{"compound": "F1 Tl1", "space_group": "Pbcm", "method": "r2SCAN+rVV10", "static ε_r": 20.0}
{"compound": "La2 O10 Sr1 Ti3", "space_group": "Cmcm", "method": "r2SCAN meta-GGA", "static ε_r": 59.3}
{"compound": "As2 Ba3 O8", "space_group": "R-3m", "method": "r2SCAN meta-GGA", "static ε_r": 18.6}
{"compound": "Ba5 Ge2 S19 Zr5", "space_group": "P2_1/m", "method": "r2SCAN+rVV10", "static ε_r": 46.1}
{"compound": "Bi1 Br3", "space_group": "P2_1/c", "method": "r2SCAN+rVV10", "static ε_r": 23.2}
{"compound": "CaV2O6", "space_group": "C2/m", "observed": "static permittivity = 10.2 (monoclinic, ceramic, microwave frequency, 95.5% dense)", "method": "r2SCAN meta-GGA", "static ε_r": 11.3}
{"compound": "rock-salt PbSe", "space_group": "Fm-3m", "observed": "static permittivity = 231 (rock-salt)", "method": "r2SCAN+rVV10", "static ε_r": 198.0}
{"compound": "Ca2AlVO6", "space_group": "R-3", "method": "r2SCAN meta-GGA", "static ε_r": 48.3}
{"compound": "Na3NbO4", "space_group": "Pmn21", "method": "r2SCAN meta-GGA", "static ε_r": 4.9}
{"compound": "As1 K1 O2", "space_group": "Ama2", "method": "HSE06 hybrid DFT", "static ε_r": 8.0}
{"compound": "O5 Si1 Sr1 Ti1", "space_group": "C2/c", "method": "r2SCAN meta-GGA", "static ε_r": 71.2}
{"compound": "beta-NaN3", "observed": "static permittivity = 6.4", "method": "r2SCAN meta-GGA", "static ε_r": 4.6}
{"compound": "vysotskite (PdS)", "space_group": "P4_2/m", "method": "r2SCAN+rVV10", "static ε_r": 20.7}
{"compound": "perovskite NdScO3", "observed": "static permittivity = 27 (polycrystal, 298 K)", "method": "r2SCAN meta-GGA", "static ε_r": 23.9}
{"compound": "Ca(SCN)2", "space_group": "C2/c", "method": "r2SCAN+rVV10", "static ε_r": 7.2}
{"compound": "Ac2 Ge3 O9", "space_group": "I23", "method": "r2SCAN meta-GGA", "static ε_r": 13.7}
{"compound": "In1 O2 Rb1", "space_group": "R-3m", "method": "r2SCAN meta-GGA", "static ε_r": 10.6}
{"compound": "Cl4 O1 Rb1 Ta1", "space_group": "P2/c", "method": "r2SCAN+rVV10", "static ε_r": 7.4}
{"compound": "B2 Li2 O6 Ti1", "space_group": "R-3", "method": "HSE06 hybrid DFT", "static ε_r": 16.6}
{"compound": "rocksalt AgI", "observed": "AgI (zinc blende, F-43m): static permittivity = 7", "method": "r2SCAN meta-GGA", "static ε_r": 18.0}
{"compound": "Hg1 O2 Sr1", "space_group": "R-3m", "method": "r2SCAN meta-GGA", "static ε_r": 6.9}
{"compound": "NaBaBO3", "space_group": "C2/m", "method": "r2SCAN+rVV10", "static ε_r": 9.4}
{"compound": "As2 Ca2 Cd1", "space_group": "Cmc2_1", "method": "r2SCAN meta-GGA", "static ε_r": 17.2}
{"compound": "Hg1 I2 O6", "space_group": "P3", "method": "GGA-PBEsol", "static ε_r": 11.9}
{"compound": "Li1 O6 Re1 Sr2", "space_group": "I4/m", "method": "r2SCAN meta-GGA", "static ε_r": 21.8}
{"compound": "ReAsO6", "space_group": "R-3", "method": "r2SCAN meta-GGA", "static ε_r": 57.0}
{"compound": "Ba1 O6 Si1 Te1", "space_group": "P312", "method": "r2SCAN meta-GGA", "static ε_r": 9.4}
{"compound": "Ag1 C2 N3", "space_group": "P3_121", "method": "r2SCAN+rVV10", "static ε_r": 7.7}
{"compound": "As1 O8 P1 Sb2", "space_group": "Pm", "method": "r2SCAN meta-GGA", "static ε_r": 20.1}
{"compound": "Be1 C2 Na2 O6", "space_group": "C2", "method": "r2SCAN meta-GGA", "static ε_r": 4.8}
{"compound": "As1 La1 O6 Si1", "space_group": "P312", "method": "r2SCAN meta-GGA", "static ε_r": 14.6}
{"compound": "Ba2 O6 Sm1 Ta1", "space_group": "I4/m", "observed": "Ba2 O6 Sm1 Ta1 (phase not stated): static permittivity = 37.6 (ceramic, microwave frequency)", "method": "r2SCAN meta-GGA", "static ε_r": 38.3}